Ti5Si3(0001), Si/Ti-terminated: cyclo[CH2CH2CH2CH2CH]* → cyclo[CH2CH2CH2CHCH]* + H* / harmonic transition-state theory on rev-vdW-DF2 (remark: this method missed its lab check on barriers; the program warned about an electronic state) / 200 °C forward rate constant, log10(k/s⁻¹) 5.5 / 300 °C forward rate constant, log10(k/s⁻¹) 6.8 / 400 °C forward rate constant, log10(k/s⁻¹) 7.7 / base-10 logarithm of the per-site reverse rate constant in s⁻¹ at 300 °C and unit coverages -0.7
elementary step CH3* + * → CH2* + H* on Ru(0001) / harmonic transition-state theory on rev-vdW-DF2 (remark: this method missed its lab check on barriers) / 200 °C forward rate constant, log10(k/s⁻¹) 9.4 / 300 °C forward rate constant, log10(k/s⁻¹) 10.0 / 400 °C forward rate constant, log10(k/s⁻¹) 10.5 / base-10 logarithm of the per-site reverse rate constant in s⁻¹ at 300 °C and unit coverages 7.4
elementary step CHCHCHCHCC* + * → CCHCHCHCC* + H* on Mo(111) / harmonic transition-state theory on RPBE//rev-vdW-DF2 / 200 °C forward rate constant, log10(k/s⁻¹) 10.7 / 300 °C forward rate constant, log10(k/s⁻¹) 11.1 / 400 °C forward rate constant, log10(k/s⁻¹) 11.3 / base-10 logarithm of the per-site reverse rate constant in s⁻¹ at 300 °C and unit coverages 6.0
*CH3C → *CH3 + *C on C49-TiSi2(021) (Si-terminated, cell axes a < c < b) / harmonic transition-state theory on r²SCAN+rVV10//rev-vdW-DF2 (remark: the same calculation in rev-vdW-DF2 missed its lab check on barriers) / 200 °C forward rate constant, log10(k/s⁻¹) -2.7 / 300 °C forward rate constant, log10(k/s⁻¹) 0.0 / 400 °C forward rate constant, log10(k/s⁻¹) 1.9 / base-10 logarithm of the per-site reverse rate constant in s⁻¹ at 300 °C and unit coverages -4.2
dissociation of Rh(acac)3* into Rh(acac)2* and acac* on Rh(111) with 7.6 preadsorbed H atoms per nm², 1.57 nm² cell, acac: acetylacetonate / harmonic transition-state theory on RPBE//rev-vdW-DF2 (remark: no saddle, and the path may rise further; may be too fast, as any rise to the separated fragments isn't counted; the reactant is unbound in this method, so this means little) / 200 °C forward rate constant, log10(k/s⁻¹) 1.0 / 300 °C forward rate constant, log10(k/s⁻¹) 3.2 / 400 °C forward rate constant, log10(k/s⁻¹) 4.7
decomposition of surface-bound SiH2I2 to SiHI2* and H* on Ru/Si-terminated CsCl-type RuSi (110) / harmonic transition-state theory on rev-vdW-DF2 (remark: this method missed its lab check on barriers; the barrier may be too low, as DFT didn't follow the whole path; it probably has a faster way to split; the saddle is mainly another motion than the bond's breaking) / 200 °C forward rate constant, log10(k/s⁻¹) 10.0 / 300 °C forward rate constant, log10(k/s⁻¹) 10.4 / 400 °C forward rate constant, log10(k/s⁻¹) 10.7 / base-10 logarithm of the per-site reverse rate constant in s⁻¹ at 300 °C and unit coverages 6.0 / log10 of the reaction probability per gas-surface collision at 300 °C 0.0
dissociation step *CCNC → *C2 + *CN on the (110) facet of CoAl terminated by both Al and Co / harmonic transition-state theory on r²SCAN+rVV10//rev-vdW-DF2 (remark: the same calculation in rev-vdW-DF2 missed its lab check on barriers; the slab's lower magnetic state isn't used) / 200 °C forward rate constant, log10(k/s⁻¹) 3.8 / 300 °C forward rate constant, log10(k/s⁻¹) 5.3 / 400 °C forward rate constant, log10(k/s⁻¹) 6.4
dissociation step *Al(CH2CHCH2)Cl → *AlCl + *CH2CHCH2 on the (110) facet of RhAl terminated by both Al and Rh / harmonic transition-state theory on rev-vdW-DF2 (remark: this method missed its lab check on barriers) / 200 °C forward rate constant, log10(k/s⁻¹) 9.7 / 300 °C forward rate constant, log10(k/s⁻¹) 10.1 / 400 °C forward rate constant, log10(k/s⁻¹) 10.4 / base-10 logarithm of the per-site reverse rate constant in s⁻¹ at 300 °C and unit coverages 7.3